TaW₂Mo₂Si₁₀ (I4/mmm, tetragonal)
functional: optB88-vdW
average DOS within approximately ±0.4 eV of the Fermi level: 0.188 states/eV per atom

Fe₂BiSbO₈ (Immm, orthorhombic)
functional: DFT (r2SCAN)
remark: not the ground state
average DOS within approximately ±0.4 eV of the Fermi level: 0.079 states/eV per atom
spin polarization near the Fermi level: 79.45 %
G_Hill: 86.55 GPa
VRH Young's modulus: 225.2 GPa
maximum spin magnetic moment on a single atom: 4.090 μB
mixing enthalpy with respect to Cmmm FeBiO₄ and Cmmm FeSbO₄: 4.424 meV/atom